Calculated properties

monoclinic Nb1 O6 Sm1 Sr2 (space group P2₁/c, #14) by r2SCAN meta-GGA -> shear modulus 71 GPa, Young's modulus 183 GPa
Li2ZrTeO6 (space group R3) by r2SCAN meta-GGA -> shear modulus 97 GPa, Young's modulus 235 GPa
CsSbO3 (space group R-3) by r²SCAN+rVV10 -> shear modulus 28 GPa, Young's modulus 71 GPa
A15 Cr₃Si by DFT (PBEsol) -> shear modulus 167 GPa, Young's modulus 415 GPa; vs experimental value: shear modulus 137 GPa, Young's modulus 350 GPa
K3SmBr6 (space group R3) by r²SCAN+rVV10 -> shear modulus 5 GPa, Young's modulus 12 GPa
orthorhombic La1 Rh1 Sb1 (space group Pnma, #62) by r2SCAN meta-GGA -> shear modulus 38 GPa, Young's modulus 101 GPa
HfRuB2 (space group Pnma) by r2SCAN meta-GGA -> shear modulus 138 GPa, Young's modulus 351 GPa
SrAl2As2O7 (space group R32) by r2SCAN meta-GGA -> shear modulus 28 GPa, Young's modulus 73 GPa
monoclinic Ca2 Cu1 Ga1 (space group P2₁/m, #11) by r2SCAN meta-GGA -> shear modulus 17 GPa, Young's modulus 44 GPa
triclinic Ga7 Ni1 O28 Si8 (space group P1, #1) by r2SCAN meta-GGA -> shear modulus 70 GPa, Young's modulus 177 GPa
triclinic Cu1 O48 W7 Y16 (space group P1, #1) by r2SCAN meta-GGA -> shear modulus 65 GPa, Young's modulus 169 GPa
Y16Mo15SbO48 (space group P-1) by r²SCAN+U -> shear modulus 69 GPa, Young's modulus 183 GPa
Ti4PN2 (space group Cmcm) by r2SCAN meta-GGA -> shear modulus 111 GPa, Young's modulus 284 GPa
Sc5As4Te (space group Immm) by r2SCAN meta-GGA -> shear modulus 59 GPa, Young's modulus 143 GPa
Ho5AsS4 (space group Immm) by r2SCAN meta-GGA -> shear modulus 55 GPa, Young's modulus 139 GPa
orthorhombic BiCrO₃ by r²SCAN+U+rVV10 -> shear modulus 89 GPa, Young's modulus 232 GPa
triclinic Ga16 La7 O36 Ta1 (space group P1, #1) by r2SCAN meta-GGA -> shear modulus 53 GPa, Young's modulus 142 GPa
rhombohedral Cd1 Mg4 Se5 (space group R3m, #160) by r²SCAN+rVV10 -> shear modulus 16 GPa, Young's modulus 45 GPa
monoclinic Mg2 N3 Ta1 (space group C2/m, #12) by r2SCAN meta-GGA -> shear modulus 149 GPa, Young's modulus 358 GPa
cubic Ga1 Ni2 V1 (space group Fm-3m, #225) by r2SCAN meta-GGA -> shear modulus 49 GPa, Young's modulus 136 GPa
CdIn2Se4 (space group I-42m) by r²SCAN+rVV10 -> shear modulus 16 GPa, Young's modulus 42 GPa
triclinic Ag1 Ge2 O48 Si21 (space group P1, #1) by r2SCAN meta-GGA -> shear modulus 35 GPa, Young's modulus 81 GPa
orthorhombic Rh2 Si1 (space group Pnma, #62) by r2SCAN meta-GGA -> shear modulus 81 GPa, Young's modulus 218 GPa
one-dimensional long-period superstructure PdCu₃ (space group P4/mmm, #123) by r2SCAN meta-GGA -> shear modulus 58 GPa, Young's modulus 156 GPa
wurtzite BP (space group P6₃mc, #186) by r2SCAN meta-GGA -> shear modulus 174 GPa, Young's modulus 389 GPa; vs experimental value: BP (F-43m): shear modulus 136 GPa, Young's modulus 324 GPa
tetragonal Hf3 Li1 Rh4 (space group P4/mmm, #123) by r2SCAN meta-GGA -> shear modulus 52 GPa, Young's modulus 140 GPa
triclinic B1 Ba1 S3 (space group P1, #1) by r2SCAN meta-GGA -> shear modulus 12 GPa, Young's modulus 32 GPa
orthorhombic Ac1 Cd1 In2 (space group Pnma, #62) by r2SCAN meta-GGA -> shear modulus 26 GPa, Young's modulus 68 GPa
KLiO (space group I4/mmm) by r²SCAN+rVV10 -> shear modulus 9 GPa, Young's modulus 26 GPa
tetragonal La1 Pd1 Sb2 (space group P4/nmm, #129) by r2SCAN meta-GGA -> shear modulus 29 GPa, Young's modulus 75 GPa
monoclinic S4 V3 (space group C2/m, #12) by r2SCAN meta-GGA -> shear modulus 64 GPa, Young's modulus 154 GPa
tetragonal Sb5 Si3 Zr4 (space group P-4m2, #115) by r2SCAN meta-GGA -> shear modulus 78 GPa, Young's modulus 187 GPa